Nb6Ru7 (space group R-3m)
functional: DFT (PBEsol)
bulk modulus: 261 GPa

Ni6PdPt (space group Pmm2)
functional: DFT (PBEsol)
net magnetic moment: 0.59 μB per atom

NbNi8 (space group I4/mmm), (100) face, film 3.7 angstroms in thickness
functional: r2SCAN meta-GGA
remark: doubtful
surface energy: 2.51 J/m²

orthorhombic GeN2Zn, copper substitutional on zinc (CuZn), 1 out of 8
functional: DFT (PBEsol)
net spin moment of the cell: 1 μB
largest spin moment on one atom: 0.457 μB

MnO4U (space group Imma)
functional: HSE06 hybrid DFT
computed gap between filled and empty levels: 1.079 eV
largest spin moment on one atom: 4.447 μB

C2N4SrZn (space group P2_1/m), neutral strontium-site vacancy (VSr), 32-atom host supercell
functional: DFT (PBEsol)
remark: doubtful
net spin moment of the cell: 0.428 μB
largest spin moment on one atom: 0.032 μB

Fe4Pt2Pd3 (space group C2/m), (100) surface, 12.0 Å film
functional: r2SCAN meta-GGA
remark: doubtful
spin polarisation near the Fermi level: -68.42 %

CoIn2Sc3 (space group P4/mmm), neutral scandium-site vacancy (VSc) (12-fold site), 24-atom supercell, referenced to the pure elements
functional: DFT (PBEsol)
remark: doubtful
formation energy: 1.63 eV

CaCrF5 (space group C2/m), iron substitutional on chromium (FeCr) (site 1 of 2), 1 out of 4
functional: DFT (PBEsol)
net spin moment of the cell: 2 μB
largest spin moment on one atom: 4.057 μB

Ga2Pd2PtRh, (110)-oriented film, ca. 7 Å thick, in the ordered crystal's own setting
functional: HSE06 hybrid DFT
density of states within about 0.2 eV of the Fermi level: 0.386 states/eV per atom

Be2Te3Zn (space group Cc), (010) face, film 18.3 angstroms in thickness
functional: DFT (PBEsol)
ionization potential: 5.16 eV

hexagonal BMg3N3, arsenic substitutional on magnesium (AsMg) (4-fold site), 1 out of 18
functional: r2SCAN meta-GGA
remark: doubtful: the moment doesn't fit the electron count, so bands are partly filled on this k-mesh
net spin moment of the cell: 0.875 μB
largest spin moment on one atom: 0.157 μB

ScRuCoP2 (space group I-4m2)
functional: r2SCAN meta-GGA
formation energy: -0.98 eV per atom

GeTe3Ti, phosphorus substitutional on tellurium (PTe) in a sheet, 1 out of 24
functional: r2SCAN meta-GGA
remark: doubtful: the cells may be in different spin or electronic states, so their differences needn't come from the stated change
density of states within about 0.4 eV of the Fermi level: 0.612 states/eV per atom

MoPt2 (space group Immm), (100) surface, 8.2 Å film
functional: MEAM (force field)
surface energy: 2.58 J/m²

AuIn2Ni2 (space group P3m1), neutral gold-site vacancy (VAu) (11-fold site), 30-atom host supercell
functional: r2SCAN meta-GGA
density of states within about 0.4 eV of the Fermi level: 0.586 states/eV per atom